Compound, Case, Theory, Remark, Result
amorphous In-Ga-Zn oxide (In:Ga:Zn = 1:3:2), "Zn atom (bonded to 5 O; 3.56 Å from the defect) at interstitial H (charge -1; as H on metal; nearest metals Zn at 1.7 Å, Zn at 1.7 Å, Ga at 2.6 Å, Ga at 3.0 Å and Zn at 3.6 Å)", r2SCAN meta-GGA, such values missed their lab check; a learned potential made the glass; usually not the lowest form at this charge, C_Q(⁶⁷Zn) -19.4 MHz; EFG tensor asymmetry 0.83
amorphous ternary oxide containing indium and zinc in a mole ratio of 1 to 5, "Zn atom (bonded to 4 O; 3.30 Å from the defect) at interstitial H (charge -1; as H on metal; nearest metals Zn at 1.6 Å, Zn at 1.9 Å, Zn at 2.1 Å, Zn at 3.0 Å and Zn at 3.1 Å)", HSE06 on r²SCAN geometries, such values missed their lab check; a learned potential made the glass; usually not the lowest form at this charge, C_Q(⁶⁷Zn) -22.6 MHz
amorphous ternary oxide containing gallium and zinc in a mole ratio of 1 to 1, "Zn atom (neighbours O at 1.97, 2.03 and 2.14 Å; H at 1.55 Å; nearest metal Ga at 2.90 Å; 1.55 Å from the defect) at interstitial H (charge -1; as H on metal; nearest metals Zn at 1.6 Å, Zn at 2.2 Å, Zn at 2.4 Å, Zn at 2.8 Å and Ga at 2.8 Å)", r2SCAN meta-GGA, "such values missed their lab check; a learned potential made the glass; usually not the lowest form at this charge; includes a lasting rearrangement of the glass; the sign means little, as η is near 1", C_Q(⁶⁷Zn) -30.4 MHz; EFG tensor asymmetry 0.95
amorphous ternary oxide containing indium and zinc in a mole ratio of 1 to 3, "Zn atom (with a share of the trapped electrons; neighbours O at 2.01, 2.02 and 2.04 Å; nearest metal Zn at 2.45 Å; 3.51 Å from the defect) at interstitial H (charge -1; as a hydroxyl; nearest metals Zn at 2.5 Å, Zn at 2.6 Å, Zn at 2.7 Å, Zn at 2.7 Å and Zn at 2.8 Å)", r2SCAN meta-GGA, "such values missed their lab check; a learned potential made the glass; it may ionize in a larger cell; metals trap two of the electrons, and in HSE06 such forms are almost never as stable as charge +1; includes a lasting rearrangement of the glass", C_Q(⁶⁷Zn) 18.7 MHz; EFG tensor asymmetry 0.60
amorphous ternary oxide containing gallium and zinc in a mole ratio of 2 to 1, "Zn atom (bonded to 4 O; 3.43 Å from the defect) at an O vacancy (charge 0; the missing O was bonded to 3 Ga; nearest metals Ga at 1.6 Å, Ga at 1.7 Å, Zn at 3.4 Å, Zn at 3.4 Å and Ga at 3.5 Å)", r2SCAN meta-GGA, such values missed their lab check; a learned potential made the glass; includes a lasting rearrangement of the glass, C_Q(⁶⁷Zn) -14.8 MHz; EFG tensor asymmetry 0.28
amorphous ternary oxide containing gallium and zinc in a mole ratio of 1 to 2, "Zn atom (neighbours O at 1.95, 1.95 and 2.05 Å; H at 1.75 Å; nearest metal Zn at 2.86 Å; 1.75 Å from the defect) at interstitial H (charge -1; as H on metal; nearest metals Zn at 1.7 Å, Zn at 1.8 Å, Zn at 1.9 Å, Zn at 2.6 Å and Zn at 3.3 Å)", LAK on r²SCAN geometries, such values missed their lab check; a learned potential made the glass; usually not the lowest form at this charge, C_Q(⁶⁷Zn) -21.5 MHz; EFG tensor asymmetry 0.10
amorphous ternary oxide containing indium and zinc in a mole ratio of 1 to 2, "Zn atom (bonded to 4 O; 2.75 Å from the defect) at an O vacancy holding two H (charge +2; as one H on metal and a hydroxyl; the missing O was bonded to 1 In and 3 Zn; nearest metals Zn at 1.7 Å, In at 1.9 Å, Zn at 2.2 Å, Zn at 2.7 Å and In at 3.3 Å)", r2SCAN meta-GGA, such values missed their lab check; a learned potential made the glass, C_Q(⁶⁷Zn) 25.0 MHz; EFG tensor asymmetry 0.44
amorphous In-Ga-Zn oxide (In:Ga:Zn = 1:3:6), "Zn atom (bonded to 4 O; to 5 O without the defect; 2.54 Å from the defect) at an O vacancy (charge 0; the missing O was bonded to 1 Ga and 3 Zn; nearest metals Ga at 1.4 Å, Zn at 1.7 Å, Zn at 1.8 Å, Zn at 2.5 Å and Zn at 3.5 Å)", HSE06 on r²SCAN geometries, such values missed their lab check; a learned potential made the glass, C_Q(⁶⁷Zn) 14.2 MHz
amorphous indium gallium zinc oxide with an atomic ratio of In:Ga:Zn = 3:1:2, "Zn atom (bonded to 4 O; 3.60 Å from the defect) at an O vacancy (charge +2; the missing O was bonded to 1 In, 2 Ga and 1 Zn; nearest metals Zn at 2.2 Å, Ga at 2.3 Å, Ga at 2.4 Å, In at 2.5 Å and Zn at 3.4 Å)", r2SCAN meta-GGA, such values missed their lab check; a learned potential made the glass, C_Q(⁶⁷Zn) -20.3 MHz; EFG tensor asymmetry 0.88
amorphous indium gallium zinc oxide with an atomic ratio of In:Ga:Zn = 2:1:3, "Zn atom (bonded to 4 O at 1.89 to 2.00 Å), undefected host, quenched structure no. 3", HSE06 on r²SCAN geometries, such values missed their lab check; a learned potential made the glass, C_Q(⁶⁷Zn) -20.3 MHz
amorphous In-Ga-Zn oxide (In:Ga:Zn = 5:1:6), "Zn atom (bonded to 3 O; to 4 O without the defect; 1.67 Å from the defect) at an O vacancy with one H 2.7 Å away (charge -1; as H on metal; the missing O was bonded to 1 In, 1 Ga and 1 Zn; the metals nearest to the vacant site are Ga at 1.6 Å, Zn at 1.7 Å, In at 2.3 Å, Zn at 3.2 Å and Zn at 3.7 Å)", r2SCAN meta-GGA, "such values missed their lab check; a learned potential made the glass; it may ionize in a larger cell; metals trap two of the electrons, and in HSE06 such forms are almost never as stable as charge +1", C_Q(⁶⁷Zn) 10.4 MHz; EFG tensor asymmetry 0.77
amorphous In-Ga-Zn oxide (In:Ga:Zn = 2:1:2), "Zn atom (bonded to 3 O; to 4 O without the defect; 1.77 Å from the defect) at an O vacancy with one H 3.5 Å away (charge -1; as H on metal; the missing O was bonded to 2 In and 1 Zn; the metals nearest to the vacant site are In at 1.6 Å, Zn at 1.7 Å, Zn at 1.8 Å, In at 3.6 Å and Zn at 4.0 Å)", r2SCAN meta-GGA, "such values missed their lab check; a learned potential made the glass; metals trap two of the electrons, and in HSE06 such forms are almost never as stable as charge +1", C_Q(⁶⁷Zn) 10.7 MHz; EFG tensor asymmetry 0.59
amorphous ternary oxide containing gallium and zinc in a mole ratio of 1 to 5, "Zn atom (with a share of the trapped electrons; neighbours O at 1.94, 2.04 and 2.08 Å; nearest metal Zn at 2.40 Å; 4.01 Å from the defect) at interstitial H (charge -1; as a hydroxyl; nearest metals Zn at 2.3 Å, Zn at 2.3 Å, Ga at 2.4 Å, Zn at 2.4 Å and Zn at 2.6 Å)", HSE06 on r²SCAN geometries, "such values missed their lab check; a learned potential made the glass; it may ionize in a larger cell; metals trap two of the electrons, and in HSE06 such forms are almost never as stable as charge +1", C_Q(⁶⁷Zn) -17.6 MHz; EFG tensor asymmetry 0.45
amorphous In-Ga-Zn oxide (In:Ga:Zn = 1:1:2), "Zn atom (bonded to 4 O at 1.91 to 2.05 Å), defect-free, quenched sample 8", r2SCAN meta-GGA, such values missed their lab check; a learned potential made the glass, C_Q(⁶⁷Zn) -21.9 MHz; EFG tensor asymmetry 0.61
amorphous In-Zn oxide (In:Zn = 5:1), "Zn atom (bonded to 4 O; 2.37 Å from the defect) at interstitial H (charge -1; as a hydroxyl; nearest metals Zn at 2.4 Å, In at 2.6 Å, In at 2.9 Å, In at 3.0 Å and In at 3.0 Å)", HSE06 on r²SCAN geometries, "such values missed their lab check; a learned potential made the glass; the structure isn't a minimum in HSE06; it may ionize in a larger cell; metals trap two of the electrons, and in HSE06 such forms are almost never as stable as charge +1; includes a lasting rearrangement of the glass", C_Q(⁶⁷Zn) 16.1 MHz
amorphous ternary oxide containing indium and zinc in a mole ratio of 1 to 1, "Zn atom (bonded to 4 O; 3.65 Å from the defect) at interstitial H (charge -1; as H on metal; nearest metals In at 1.9 Å, Zn at 2.0 Å, In at 2.2 Å, In at 3.0 Å and In at 3.4 Å)", LAK on r²SCAN geometries, such values missed their lab check; a learned potential made the glass; usually not the lowest form at this charge; includes a lasting rearrangement of the glass, C_Q(⁶⁷Zn) 18.8 MHz
a-InGaZnO₄ (cooling rate 270 K/ps), "Zn atom (bonded to 5 O; to 4 O without the defect; 2.99 Å from the defect) at an O vacancy with one H 4.0 Å away (charge +1; as H on metal; the missing O was bonded to 1 In and 2 Zn; the metals nearest to the vacant site are Zn at 1.8 Å, In at 2.2 Å, Zn at 2.3 Å, In at 2.8 Å and Ga at 3.1 Å)", LAK on r²SCAN geometries, such values missed their lab check; a learned potential made the glass; includes a lasting rearrangement of the glass, C_Q(⁶⁷Zn) -28.3 MHz
amorphous indium gallium zinc oxide with an atomic ratio of In:Ga:Zn = 1:2:1, "Zn atom (bonded to 5 O at 2.00 to 2.14 Å), undefected host, quenched structure no. 6", r2SCAN meta-GGA, such values missed their lab check; a learned potential made the glass, C_Q(⁶⁷Zn) 22.4 MHz; EFG tensor asymmetry 0.56
amorphous ternary oxide containing indium and zinc in a mole ratio of 2 to 1, "Zn atom (bonded to 4 O; 2.41 Å from the defect) at interstitial H (charge +1; as a hydroxyl; nearest metals Zn at 2.4 Å, In at 2.5 Å, In at 2.6 Å, In at 2.7 Å and Zn at 2.8 Å)", LAK on r²SCAN geometries, such values missed their lab check; a learned potential made the glass, C_Q(⁶⁷Zn) 21.4 MHz
amorphous indium gallium zinc oxide with an atomic ratio of In:Ga:Zn = 3:2:1, "Zn atom (bonded to 4 O; 3.19 Å from the defect) at interstitial H (charge -1; as H on metal; nearest metals In at 1.8 Å, In at 1.9 Å, Ga at 2.9 Å, Ga at 3.0 Å and Ga at 3.1 Å)", HSE06 on r²SCAN geometries, "such values missed their lab check; a learned potential made the glass; usually not the lowest form at this charge; includes a lasting rearrangement of the glass; the sign means little, as η is near 1", C_Q(⁶⁷Zn) 19.0 MHz
amorphous In-Ga-Zn oxide (In:Ga:Zn = 4:1:1), "Zn atom (bonded to 4 O; 2.95 Å from the defect) at an O vacancy with one H 3.2 Å away (charge -1; as H on metal; the missing O was bonded to 2 In, 1 Ga and 1 Zn; the metals nearest to the vacant site are Ga at 1.5 Å, In at 1.9 Å, In at 2.1 Å, Ga at 3.7 Å and In at 3.8 Å)", HSE06 on r²SCAN geometries, "such values missed their lab check; a learned potential made the glass; it may ionize in a larger cell; metals trap two of the electrons, and in HSE06 such forms are almost never as stable as charge +1; includes a lasting rearrangement of the glass; the sign means little, as η is near 1", C_Q(⁶⁷Zn) -18.3 MHz
amorphous indium gallium zinc oxide with an atomic ratio of In:Ga:Zn = 1:4:1, "Zn atom (bonded to 4 O at 1.90 to 1.99 Å), undefected host, quenched structure no. 7", r2SCAN meta-GGA, such values missed their lab check; a learned potential made the glass, C_Q(⁶⁷Zn) -16.5 MHz; EFG tensor asymmetry 0.83
amorphous indium gallium zinc oxide with an atomic ratio of In:Ga:Zn = 3:1:1, "Zn atom (bonded to 4 O; 3.33 Å from the defect) at an O vacancy holding one H (charge -1; as H on metal; the missing O was bonded to 4 In; nearest metals In at 2.1 Å, In at 2.1 Å, In at 2.5 Å, In at 2.6 Å and In at 2.8 Å)", HSE06 on r²SCAN geometries, "such values missed their lab check; a learned potential made the glass; it may ionize in a larger cell; metals trap two of the electrons, and in HSE06 such forms are almost never as stable as charge +1", C_Q(⁶⁷Zn) 15.9 MHz